DFT results

crystal; case; method; result
pristine aluminum (100) surface; recoil ejection of Al from the surface, kick 25° from the outward normal at a random open azimuth to the Al atom, which has 8 Al-Al bonds to the surface and is outermost, 1.27 nm² cell at 0 K, one trajectory after a recoil of 5.666 eV; r²SCAN molecular dynamics; "restoring force on Al at 9.88 fs 0.76 eV/Å; restoring force on Al at 18.82 fs 0.79 eV/Å; restoring force on Al at 28.19 fs 0.91 eV/Å; restoring force on Al at 38.02 fs 1.06 eV/Å; restoring force on Al at 50.18 fs 1.17 eV/Å; restoring force on Al at 61.33 fs 1.20 eV/Å"
NiAl(110) surface without adsorbates; recoil ejection of Al from the surface, kick along the outward normal to the Al atom, which has 6 Al-Ni and 4 Al-Al bonds to the surface and is outermost, 0.92 nm² cell at 0 K, one trajectory after a recoil of 6.623 eV; r²SCAN molecular dynamics; "restoring force on Al at 72.89 fs 0.87 eV/Å; restoring force on Al at 87.97 fs 0.63 eV/Å"